Within r²SCAN, Y3SnN (space group Pm-3m) is found to have an electron occupation of the 4d subshell per yttrium atom of 2.0, a normalized first moment of the occupied Y 4d projected density of states about E$_F$ of -2.61 eV, an electron occupation of the 5s subshell per tin atom of 1.3, a normalized first moment of the occupied Sn 5s projected density of states about E$_F$ of -8.16 eV, an electron occupation of the 5p subshell per tin atom of 3.1 and a normalized first moment of the occupied Sn 5p projected density of states about E$_F$ of -2.82 eV.

Within r²SCAN, Ti6Zn5Ga (space group Cmmm) is found to have an electron occupation of the 3d subshell per titanium atom of 3.2, a normalized first moment of the occupied Ti 3d projected density of states about E$_F$ of -1.60 eV, an electron occupation of the 3d subshell per zinc atom of 9.9, a normalized first moment of the occupied Zn 3d projected density of states about E$_F$ of -7.54 eV, an electron occupation of the 4s subshell per gallium atom of 1.3 and a normalized first moment of the occupied Ga 4s projected density of states about E$_F$ of -7.12 eV.

Within r²SCAN, Ba2GaSn2 (space group C2/m) is found to have an electron occupation of the 5s subshell per tin atom of 1.6, a normalized first moment of the occupied Sn 5s projected density of states about E$_F$ of -7.06 eV, an electron occupation of the 5p subshell per tin atom of 3.4 and a normalized first moment of the occupied Sn 5p projected density of states about E$_F$ of -1.95 eV.

Within r²SCAN+U, Ti$_5$Ba$_2$O$_9$ (space group Pmm2) is found to have an electron occupation of the 5p subshell per barium atom of 5.9, a centroid of the occupied Ba 5p PDOS (E$_{VBM}$ = 0) of -12.73 eV, an electron occupation of the 3d subshell per titanium atom of 2.2, a centroid of the occupied Ti 3d PDOS (E$_{VBM}$ = 0) of -3.67 eV, an electron occupation of the 2p subshell per oxygen atom of 5.0 and a centroid of the occupied O 2p PDOS (E$_{VBM}$ = 0) of -4.80 eV.

Within r²SCAN, Y2Pt4InAl3 (space group P-4m2) is found to have an electron occupation of the 4d subshell per yttrium atom of 1.9, a normalized first moment of the occupied Y 4d projected density of states about E$_F$ of -2.69 eV, an electron occupation of the 5d subshell per platinum atom of 9.0, a normalized first moment of the occupied Pt 5d projected density of states about E$_F$ of -3.91 eV, an electron occupation of the 5s subshell per indium atom of 1.0 and a normalized first moment of the occupied In 5s projected density of states about E$_F$ of -6.53 eV.

Within r²SCAN+rVV10, Y$_5$FrS$_8$ (space group C2/m) is found to have an electron occupation of the 4d subshell per yttrium atom of 1.7, an electron occupation of the 3p subshell per sulfur atom of 4.8 and a centroid of the occupied S 3p PDOS (E$_{VBM}$ = 0) of -1.48 eV.

Within r²SCAN+rVV10, CH3O3PPb (space group R-3) is found to have an electron occupation of the 6s subshell per lead atom of 1.9, a centroid of the occupied Pb 6s PDOS (E$_{VBM}$ = 0) of -4.72 eV, an electron occupation of the 6p subshell per lead atom of 0.9, a centroid of the occupied Pb 6p PDOS (E$_{VBM}$ = 0) of -3.08 eV, an electron occupation of the 1s subshell per hydrogen atom of 0.6 and a centroid of the occupied H 1s PDOS (E$_{VBM}$ = 0) of -4.58 eV.

Within r²SCAN+rVV10, RbCs$_2$SbBr$_6$ (space group P2$_1$/c) is found to have an electron occupation of the 5p subshell per antimony atom of 2.1, an electron occupation of the 4p subshell per bromine atom of 5.6 and a centroid of the occupied Br 4p PDOS (E$_{VBM}$ = 0) of -1.63 eV.